Computed values

When GeBi2Te4 (R-3m) is calculated with LDA, the calculated direct band gap is 0.344 eV. Experiment gives it a band gap of 0.18 eV.
When HgZnSTe (I2$_1$2$_1$2$_1$) (+1.5% uniaxial deformation along [001]) is calculated with DD-r2SCANH, the calculated direct band gap is 1.211 eV.
We ran TASK on tellurium(VI) oxide (P6$_3$22) and found that its calculated direct band gap is 1.591 eV.
We ran DD-PBE0+SOC on Sr$_2$AsI (R$\bar{3}$m) (+1.5% uniaxial deformation along [1$\bar{1}$00]) and found that its calculated direct band gap is 2.645 eV.